| Compound | Symmetry | Case | Method | Lowest zone-center optical phonon frequency (negative if imaginary) [1/cm] |
|---|---|---|---|---|
| BaMgAg₂V₂O₈ | P3̄, no. 147 | +2.25% [11̄00] uniaxial strain, lateral dimensions fixed | PET-OMAD-S (machine-learned potential) | 13.88 |